Computed values

low-density non-crystalline InGaZnO4 (mass density 5.53 g/cm³), O atom (bonded to 1 In, 1 Ga and 1 Zn; 3.19 Å from the defect) at an O vacancy holding one H (charge +1; as H on metal; the missing O was bonded to 1 Ga and 3 Zn; nearest metals Ga at 1.9 Å, Zn at 2.1 Å, Zn at 2.7 Å, Zn at 3.3 Å and Zn at 3.4 Å) / LAK on r2SCAN geometries (remark: such values missed their lab check; a learned potential made the glass) / quadrupole coupling C_Q of ¹⁷O 4.73 MHz